## bare TiN(100) slab, reaction [C2H5O]* + Ru(EtCp)2 → EtCp* + [C2H5O]Ru(EtCp) (Ru(EtCp)2 = bis(ethylcyclopentadienyl)ruthenium) at a full inhibitor layer of ethanol (bound by EtOH → C2H5O* + ½ H2; 6.7 per nm²), less one molecule per cell,, at a gas pressure of 10 Pa, in a 1.78 nm² simulation cell
transition-state theory on r2SCAN+rVV10 results
remark: not checked against measurements; a lower path may exist; from a constrained structure, not a true saddle; with estimated vibrations
log10 of the reaction probability per surface collision at 250 °C: -54.1

## Pt(111) (clean surface), reaction [C4H9S]* + MoO2Cl2 → Cl* + [C4H9S]MoO2Cl at a full inhibitor layer of butanethiol (bound by BuSH → C4H9S* + ½ H2; 5.4 per nm²), less one molecule per cell,, at a gas pressure of 10 Pa, in a 1.67 nm² simulation cell
transition-state theory on rev-vdW-DF2//r2SCAN+rVV10 results
remark: not checked against measurements; from a constrained structure, not a true saddle; the products lie above the transition state; the top may be a constrained point on the way into the layer; with estimated vibrations
log10 of the reaction probability per surface collision at 400 °C: -8.4

## W(110) (clean surface), reaction Hf(NMe2)4 → C8H23HfN4* + H* (by C-H scission; Hf(NMe2)4 = tetrakis(dimethylamido)hafnium) at a full inhibitor layer of methanesulfonic acid (bound by MeSO3H → CH3SO3* + ½ H2; 6.1 per nm²), less one molecule per cell,, at a gas pressure of 10 Pa, in a 1.48 nm² simulation cell
transition-state theory on r2SCAN+rVV10 results
remark: not checked against measurements; a lower path may exist; an unconfirmed saddle; the inhibitors move aside, over an unknown barrier; with estimated vibrations
log10 of the reaction probability per surface collision at 250 °C: -18.2

## oxidative addition IrCl3(g) + H2(g) → IrH2Cl3(g)
transition-state theory with Eckart tunneling on ωB97M-V//ωB97X-D3(BJ) results
remark: this method missed its lab check on rates; a lower saddle may exist; needs a change of spin, so may be far slower; overstated, as the saddle lies below the reactants; may be far slower at low pressure; strong spin-orbit coupling is left out
log10 of the per-collision reaction probability at 100 °C for the triplet pathway in the high-pressure limit: -2.5
log10 of the per-collision reaction probability at 200 °C for the triplet pathway in the high-pressure limit: -2.6
log10 of the per-collision reaction probability at 300 °C for the triplet pathway in the high-pressure limit: -2.6
log10 of the per-collision reaction probability at 400 °C for the triplet pathway in the high-pressure limit: -2.6

## gas-phase reaction WCl5 + HOSiH2OSiH2OH → W(OSiH2OSiH2OH)Cl4 + HCl, second reactant: a molecular model of a pair of neighbouring silanols; surface modeled: silica
transition-state theory with Eckart tunneling on ωB97M-V//ωB97X-D3(BJ) results
remark: not checked against measurements; a proton relay through the neighboring OH wasn't searched, and can be far lower; overstated, as the saddle lies below the reactants; strong spin-orbit coupling is left out
log₁₀ reaction probability per collision (100 °C, high-pressure limit): -4.2
log₁₀ reaction probability per collision (200 °C, high-pressure limit): -4.7
log₁₀ reaction probability per collision (300 °C, high-pressure limit): -5.0
log₁₀ reaction probability per collision (400 °C, high-pressure limit): -5.2

## gas-phase ligand-exchange reaction Al(CH3)3 + Si2H6 → AlH(CH3)2 + CH3SiH2SiH3
transition-state theory with Eckart tunneling on ωB97M-V//ωB97X-D3(BJ) results
remark: not checked against measurements
log₁₀ reaction probability per collision (100 °C, high-pressure limit): -18.2
log₁₀ reaction probability per collision (200 °C, high-pressure limit): -15.5
log₁₀ reaction probability per collision (300 °C, high-pressure limit): -13.7
log₁₀ reaction probability per collision (400 °C, high-pressure limit): -12.5

## reaction of Ni(CH2CHCH2)2 with HCOOH to form Ni(CH2CHCH2)(HCOO) and CH3CHCH2 in the gas phase
transition-state theory with Eckart tunneling on ωB97M-V//ωB97X-D3(BJ) results
remark: this method missed its lab check on rates
log₁₀ reaction probability per collision (100 °C, high-pressure limit): -10.3
log₁₀ reaction probability per collision (200 °C, high-pressure limit): -9.4
log₁₀ reaction probability per collision (300 °C, high-pressure limit): -8.7
log₁₀ reaction probability per collision (400 °C, high-pressure limit): -8.2

## a-HfO2 with an OH site density of 6.7 sites/nm², reaction [C2H5O]* + Hf(OtBu)4 → OtBu* + [C2H5O]Hf(OtBu)3 (Hf(OtBu)4 = tetrakis(tert-butoxo)hafnium) at a full inhibitor layer of ethanol (bound by EtOH + OH* → C2H5O* + H2O; 5.9 per nm²), at a gas pressure of 10 Pa, in a 1.19 nm² simulation cell
transition-state theory on HSE06-D3(BJ)//r2SCAN+rVV10 results
remark: not checked against measurements; from a constrained structure, not a true saddle; one patch of a glass that a learned potential made; the constraint may raise the top; with estimated vibrations
log10 of the reaction probability per surface collision at 250 °C: -32.5

## reaction of SiH2Cl2 with H2O2 to form SiH2ClOOH and HCl in the gas phase
transition-state theory with Eckart tunneling on ωB97M-V//ωB97X-D3(BJ) results
remark: this method missed its lab check on rates; part of the path wasn't followed, so the barrier may be higher
log₁₀ reaction probability per collision (100 °C, high-pressure limit): -14.4
log₁₀ reaction probability per collision (200 °C, high-pressure limit): -12.4
log₁₀ reaction probability per collision (300 °C, high-pressure limit): -11.1
log₁₀ reaction probability per collision (400 °C, high-pressure limit): -10.1

## gas-phase ligand-exchange reaction RhF6 + AlCl3 → RhClF5 + AlCl2F
transition-state theory with Eckart tunneling on ωB97M-V//ωB97X-D3(BJ) results
remark: not checked against measurements; in ωB97M-V at 300 °C it's limited by collisions, so only an upper bound; a lower saddle may exist; overstated, as the saddle lies below the reactants; the pair may be trapped as a complex
log₁₀ reaction probability per collision (100 °C, high-pressure limit): 0.0
log₁₀ reaction probability per collision (200 °C, high-pressure limit): 0.0
log₁₀ reaction probability per collision (300 °C, high-pressure limit): 0.0
log₁₀ reaction probability per collision (400 °C, high-pressure limit): 0.0

## vapor-phase HI addition to WOCl4 producing W(OH)Cl4I
transition-state theory with Eckart tunneling on ωB97M-V//ωB97X-D3(BJ) results
remark: not checked against measurements; may be far slower at low pressure
log₁₀ reaction probability per collision (100 °C, high-pressure limit): -18.8
log₁₀ reaction probability per collision (200 °C, high-pressure limit): -15.7
log₁₀ reaction probability per collision (300 °C, high-pressure limit): -13.7
log₁₀ reaction probability per collision (400 °C, high-pressure limit): -12.2

## RuCl4 + SiH3N(CH3)2 → Ru(N(CH3)2)Cl3 + SiH3Cl (ligand exchange, gas phase)
transition-state theory with Eckart tunneling on ωB97M-V//ωB97X-D3(BJ) (ωB97X-V for some structures) results
remark: not checked against measurements; a ground state's spin is unsure; overstated, as the saddle lies below the reactants
log₁₀ reaction probability per collision (100 °C, high-pressure limit): -2.0
log₁₀ reaction probability per collision (200 °C, high-pressure limit): -2.9
log₁₀ reaction probability per collision (300 °C, high-pressure limit): -3.5
log₁₀ reaction probability per collision (400 °C, high-pressure limit): -3.9

## Mo(110) (clean surface), reaction Si(nPr)Cl3 → SiC3H7* + Cl* + Cl* + Cl* (in which further bonds part too; Si(nPr)Cl3 = trichloro(propyl)silane), at a gas pressure of 10 Pa, in a 1.12 nm² simulation cell
transition-state theory on rev-vdW-DF2//r2SCAN+rVV10 results
remark: this method missed its lab check on sticking probabilities; an upper limit; no saddle was found
log10 of the reaction probability per surface collision at 250 °C: 0.0

## the gas-phase oxidative addition Ru(CH2CHCHCH2)(CO)2 + HCl → RuH(CH2CHCHCH2)Cl(CO)2
transition-state theory with Eckart tunneling on ωB97M-V//ωB97X-D3(BJ) results
remark: this method missed its lab check on rates; part of the path wasn't followed, so the barrier may be higher; overstated, as the saddle lies below the reactants; may be far slower at low pressure
log₁₀ reaction probability per collision (100 °C, high-pressure limit): -1.4
log₁₀ reaction probability per collision (200 °C, high-pressure limit): -2.0
log₁₀ reaction probability per collision (300 °C, high-pressure limit): -2.4
log₁₀ reaction probability per collision (400 °C, high-pressure limit): -2.7

## the gas-phase reaction HfCpCl3 + cyclo[NHSiH2NHSiH2] → Hf(cyclo[NSiH2NHSiH2])CpCl2 + HCl, second reactant: a molecular model of a silazane ring of two Si; surface modeled: silicon nitride
transition-state theory with Eckart tunneling on ωB97M-V//ωB97X-D3(BJ) results
remark: not checked against measurements; a structure keeps a stray imaginary mode; a lower saddle may exist
log₁₀ reaction probability per collision (100 °C, high-pressure limit): -13.5
log₁₀ reaction probability per collision (200 °C, high-pressure limit): -12.0
log₁₀ reaction probability per collision (300 °C, high-pressure limit): -11.1
log₁₀ reaction probability per collision (400 °C, high-pressure limit): -10.4

## oxidative addition Ru(CH2CHCHCH2)(CO)2(g) + SiH2Cl2(g) → Ru(CH2CHCHCH2)(SiH2Cl)Cl(CO)2(g)
transition-state theory with Eckart tunneling on ωB97M-V//ωB97X-D3(BJ) results
remark: this method missed its lab check on rates; overstated, as the saddle lies below the reactants; may be far slower at low pressure
log₁₀ reaction probability per collision (100 °C, high-pressure limit): -4.9
log₁₀ reaction probability per collision (200 °C, high-pressure limit): -5.3
log₁₀ reaction probability per collision (300 °C, high-pressure limit): -5.5
log₁₀ reaction probability per collision (400 °C, high-pressure limit): -5.7